First-principles data

## an intermediate of the gas-phase ligand exchange WH(O)2Cl + BH3 → WH2(O)2 + BH2Cl, singlet, with both the old and the new bonds
ωB97M-V//ωB97X-D3(BJ) results
remark: not checked against measurements
relative enthalpy ΔH at 298 K (isolated reactants taken as zero): -71.5 kJ/mol

## complex formed between RhH(CO)$_{4}$ and CF$_{3}$ prior to the gas-phase abstraction yielding Rh(CO)$_{4}$ and CHF$_{3}$, 2S+1 = 2
PBE0-D3(BJ)//ωB97X-D3(BJ) results
remark: not checked against measurements
relative enthalpy ΔH at 298 K (isolated reactants taken as zero): -1.3 kJ/mol